Calculated properties

Compound  Space group  System  Functional  Remark  Result
the reaction MoF5(g) + 13 SiHCl3(g) → MoSi2(s) + 27/4 SiCl4(g) + 4 SiCl3F(g) + 1/4 SiF4(g) + 13/2 H2(g)  -  -  optB88-vdW//rev-vdW-DF2  this method missed its lab check, putting depositions too far uphill  ZPE-uncorrected reaction energy (electronic energies only) -6.28 eV; Gibbs free energy change at 200 °C for gaseous reactants and products each at 1 bar -7.27 eV; Gibbs free energy change at 300 °C for gaseous reactants and products each at 1 bar -7.42 eV; Gibbs free energy change at 400 °C for gaseous reactants and products each at 1 bar -7.59 eV
hydroxyl-covered monoclinic HfO₂(1̄11) with OH densities of 2.3 nm⁻² (terminal) and 2.3 nm⁻² (bridging)  -  surface Hf atom (bonded to 6 O, and to Cl of the adsorbate; 1.6 Å below the adsorbate-free surface's top heavy atom; one of 2 alike) beside intact adsorbed AlMeCl2, coverage 0.76 × 10¹⁴ cm⁻²  PBEsol ΔSCF on r2SCAN+rVV10 geometries  its lab check passed, but had no case like this; its calibration, in a metal, may not carry over; a bond of the surface opens; less sure for a transition metal in a compound  BE(Hf 4f7/2) relative to E_vac of the surface prior to adsorption (single-line experimental calibration) 21.13 eV
GaP (gallium phosphide)  -  Si(Ga)–V(Ga) center, charge 0, spin 1, about Cs symmetry, nucleus: P with 4 Ga at 2.36 to 2.38 Å, 3.84 Å from the atom with the most spin, mean of 2 alike  HSE06  -  local spin population from Voronoi analysis 0.043 electrons; local s-channel spin population (PAW-sphere projection) 0.002 electrons; p-projected spin magnetization within the atom's PAW sphere 0.026 electrons
amorphous oxide with a metal composition of In:Ga:Zn = 2:1:3  -  Zn atom (neighbours O at 1.97, 1.99 and 2.06 Å; H at 1.63 Å; nearest metal Zn at 2.81 Å; 1.63 Å from the defect) at interstitial H (charge -1; as H on metal; nearest metals Zn at 1.6 Å, Zn at 1.7 Å, Zn at 2.8 Å, Zn at 2.8 Å and Ga at 3.0 Å)  r²SCAN  such values missed their lab check; a learned potential made the glass; usually not the lowest form at this charge  zinc-67 quadrupolar coupling C_Q 14.7 MHz; asymmetry η_Q of the quadrupole coupling tensor 0.06
a-Ta₂O₅ between two TiN(001) contacts (5.2 extra O/nm²)  -  added Al atom (bonded to 1 O at 1.79 Å and 4 N at 2.09 to 2.15 Å; 0.3 Å outside the electrode's outer plane) at Al on Ti's site (0.3 Å outside the electrode's outer plane) in a stack  LAK ΔSCF on r2SCAN geometries  atoms' shifts narrowly missed their lab check; one small model of the interface; the oxide's binding energies are probably too high  Al 2p BE (vs. E_F, calibrated to one measured line) 74.53 eV
surface reaction SiCl₂CH₃(ads) → SiClCH₃(ads) + Cl(ads) on ScSi(010) with mixed Sc/Si termination (c < a < b)  -  -  rev-vdW-DF2  this method missed its lab check; no saddle was found on the path; a reactant or product has no intact minimum; further bonds break past the saddle  activation energy along the proposed path, from the adsorbed reactant 0.00 eV
alpha-alumina  -  Ca(Al)–F(O) center, charge -2, atom: F with 2 Al at 1.79 to 2.02 Å, 1 Ca at 2.18 Å and 4 O at 2.19 to 2.33 Å, part of the defect  PBEsol ΔSCF on r2SCAN geometries  such values missed their lab check, which had only other elements  F 1s core-level binding energy shift relative to substitutional F on the O site in charge state +1 -4.09 eV
reactant complex of the gas-phase ligand exchange Ti(CH3)2CpCl + Al(CH3)3 → Ti(CH3)3Cp + Al(CH3)2Cl  -  multiplicity = 1  ωB97X-D3(BJ)  -  interatomic distance R(Ti-Cl) for the bond cleaved during the reaction 2.29 Å; Ti-Cl MBO (bond broken on reaction) 0.83; interatomic distance R(Al-C) for the bond cleaved during the reaction 1.98 Å; Al-C MBO (bond broken on reaction) 1.01; titanium–carbon distance for the bond that the reaction forms 3.97 Å; Ti–C Mayer BO (bond made in the reaction) 0.03
dehydrated amorphous SiO₂ with strained, exposed Si sites and 1.4 free OH/nm²  -  surface Si atom (bonded to 4 O, and to N of the adsorbate; 1.4 Å below the adsorbate-free surface's top heavy atom) beside intact adsorbed Sn(NMe2)4, coverage 0.69 × 10¹⁴ cm⁻²  r2SCAN+rVV10  one small patch, and a learned potential made the glass; the surface is metastable, as it has a lower form  shortest Si-O bond distance 1.67 Å; longest Si–O bond 1.95 Å; length of the Si-N bond to the adsorbed species 1.84 Å
clean Al(111) surface  -  surface Al atom (bonded to 9 Al, and to Co of the adsorbate; 0.2 Å above the adsorbate-free surface's top heavy atom; one of 3 alike) beside the adsorbed product of the step CoCp(CO)2 → Co(C5H5)(CO)* + CO*, coverage 0.91 × 10¹⁴ cm⁻²  r2SCAN+rVV10  the product may have lower forms  smallest bond length d(Al–Al) 2.79 Å; max. Al-Al bond distance 2.99 Å; length of the Al-Co bond to the adsorbed species 2.53 Å
V_O + N near the SiO₂/GaN(11̄00) interface  -  0.7 Å into the a-SiO₂ from interface 1  HSE06  one site in one model; the defect moves or rebonds away from this site; includes a wider rearrangement of the stack; not checked against measurements  binding energy of N relative to a free N atom (positive if bound), charge state +2 before and after binding 3.38 eV; binding energy of N relative to a free N atom (positive if bound), charge state +1 before and after binding 3.53 eV; energy released on binding a free N atom when E_F lies at the top of the GaN valence band 3.38 eV
amorphous In-Ga oxide (In:Ga = 1:2)  -  O atom (bonded to 1 In and 2 Ga; 3.64 Å from the defect) at interstitial H (charge -1; as a hydroxyl; nearest metals Ga at 2.5 Å, Ga at 2.5 Å, Ga at 2.5 Å, Ga at 2.6 Å and In at 2.8 Å)  r²SCAN  not checked against measurements; a learned potential made the glass; metals trap two of the electrons, and in HSE06 such forms are almost never as stable as charge +1; includes a lasting rearrangement of the glass; without the cell's charged background, about 0.2 eV higher per unit of positive charge; with the core hole its sign may differ  ΔE_B(O 1s, initial state) with respect to the pristine-film O average -0.47 eV; initial-state O 1s core-level binding energy shift relative to the same atom in the defect-free structure -0.24 eV
GaF₃(011̄2) surface at its five-coordinated site  -  ligand transfer F* + SiHCl(CH3)2 → H* + SiFCl(CH3)2, which hands H to a top Ga atom (originally bonded to 5 F), surface unit cell of 2.01 nm²  rev-vdW-DF2//r2SCAN+rVV10  r2SCAN+rVV10 missed its lab check on barriers; a lower path may exist  ΔE‡ relative to the adsorbed state 0.88 eV; E_TS relative to the separated reactants -0.14 eV; activation energy of the reverse reaction, measured from the adsorbed products 0.69 eV
5-layer stack of H-MoTe2 in AbA CaC BcB CaC AbA stacking  -  atomic planes listed from the bottom, A/B/C for anions and a/b/c for cations  rev-vdW-DF2  not checked against measurements; sensitive to the choice of valence shells  layer-layer binding energy per vdW interface 22.83 meV/Å²
layered hexagonal phase of AlN containing gallium at 4.17% and yttrium at 4.17% of the cation sites, constrained to stay flat  -  fully relaxed Al₄₄Ga₂Y₂N₄₈ supercell, one special quasi-random structure  r2SCAN+rVV10  -  crystal volume per cation-sublattice site 20.10 Å^3; c/a 1.266
clean Co(0001) surface  -  Cl atom (bonded to 3 Co of the surface; one of 2 alike) of reacted WCl6 (split into Cl4W (on Co) and 2 × Cl (on Co)), coverage 1.19 × 10¹⁴ cm⁻²  r2SCAN+rVV10  other products may be lower  d_min(Cl_ads–Co_surf) 2.30 Å; longest adsorbate–surface Cl–Co bond 2.39 Å; height above the topmost non-hydrogen atom of the adsorbate-free surface 1.9 Å
amorphous GaZnO_x (Ga/Zn = 1/2)  -  O atom (bonded to 4 Zn; 3.52 Å from the defect) at interstitial H (charge -1; as H on metal; nearest metals Zn at 1.7 Å, Ga at 1.7 Å, Zn at 2.7 Å, Zn at 3.0 Å and Zn at 3.1 Å)  LAK on r2SCAN geometries  such values missed their lab check; a learned potential made the glass; usually not the lowest form at this charge  ¹⁷O QCC (C_Q) -1.88 MHz
bare (0001) β-Si₃N₄  -  surface N atom (bonded to 3 Si, and to Ti of the adsorbate; 0.1 Å below the adsorbate-free surface's top heavy atom) beside intact adsorbed Ti(NMe2)4, coverage 0.67 × 10¹⁴ cm⁻²  r2SCAN on r2SCAN+rVV10 geometries  the surface is metastable, as it has a lower form; at best metastable, as a reacted form is lower  ground-state QTAIM charge of N -2.17 e; atoms-in-molecules (AIM) charge on N with the core vacancy present and its charge counted -1.70 e
TiFI₃ + HF → TiF₂I₂ + HI (gas-phase protonolysis)  -  -  transition-state theory with Eckart tunneling on r2SCAN-D4//ωB97X-D3(BJ)  the same calculation in ωB97M-V missed its lab check on rates  log₁₀ of the rate coefficient in cm³ molecule⁻¹ s⁻¹ at 100 °C in the high-pressure limit -15.0; log₁₀ of the rate coefficient in cm³ molecule⁻¹ s⁻¹ at 200 °C in the high-pressure limit -14.5; log₁₀ of the rate coefficient in cm³ molecule⁻¹ s⁻¹ at 300 °C in the high-pressure limit -14.1; log₁₀ of the rate coefficient in cm³ molecule⁻¹ s⁻¹ at 400 °C in the high-pressure limit -13.8
bare W(110)  -  Cl atom (in Cl2Ti; bonded to Ti, and to W of the surface; one of 2 alike) of the adsorbed product of the step TiCl3* → TiCl2* + Cl* (earlier: TiCl4 dissociates at its bond to Cl), coverage 0.88 per nm²  r2SCAN+rVV10  the product may have lower forms  Cl-Ti bond distance 2.34 Å; adsorbate–surface Cl–W bond length 2.57 Å; height above the topmost non-hydrogen atom of the adsorbate-free surface 2.7 Å
Nb(NH₂)₃F₂ + NH₃ → Nb(NH₂)₄F + HF (gas-phase protonolysis)  -  -  collision-limit rate theory on CCSD(T)//ωB97X-D3(BJ)  the same calculation in ωB97M-V missed its lab check on rates; no saddle was found, and the real rate may be far lower  decadic logarithm of an upper limit on the reaction rate constant in cm³ per molecule per second at 100 °C in the high-pressure limit -22.2; decadic logarithm of an upper limit on the reaction rate constant in cm³ per molecule per second at 200 °C in the high-pressure limit -19.5; decadic logarithm of an upper limit on the reaction rate constant in cm³ per molecule per second at 300 °C in the high-pressure limit -17.7; decadic logarithm of an upper limit on the reaction rate constant in cm³ per molecule per second at 400 °C in the high-pressure limit -16.4
C  Fd-3m  Be on C's site, charge +1, 3 unpaired electrons, no free-carrier scattering, 1e20 defects/cm³  PBEsol (partly with r2SCAN force constants) + T-matrix and Boltzmann transport  the same calculation in r2SCAN missed its lab check on dopants that give free carriers; leaves out scattering by the defect's spin or reorientation; from a small supercell, whose images affect the defect strongly  phonon thermal conductivity at 300 K with the defect's mass mismatch but unchanged force constants 2160 W/mK; lattice thermal conductivity at 300 K with defect scattering from force-constant changes only 851 W/mK
elementary step Ni(C₂H₅)Cl* + * → Ni(C₂H₄)Cl* + H* on NiAl(100) with Al termination  -  -  harmonic transition-state theory on RPBE//rev-vdW-DF2  the barrier may be too low, as DFT didn't follow the whole path  log10 of the rate constant of the forward reaction in s⁻¹ at 200 °C 9.3; log10 of the rate constant of the forward reaction in s⁻¹ at 300 °C 9.9; log10 of the rate constant of the forward reaction in s⁻¹ at 400 °C 10.4; base-10 logarithm of the per-site reverse rate constant in s⁻¹ at 300 °C and unit coverages 7.2
SiH₂Cl₂ adsorption on AlN(0001) with F coverage of three quarters relative to the top Al atoms  -  coverage 1.00 × 10¹⁴ cm⁻², molecular state  RPBE-D3//r2SCAN+rVV10  not checked against measurements; the slab has an unscreened polarization field; at best metastable, as a reacted form is lower in r2SCAN+rVV10; a bond of the surface opens  adsorbate binding energy E_b (more negative = stronger binding) -1.31 eV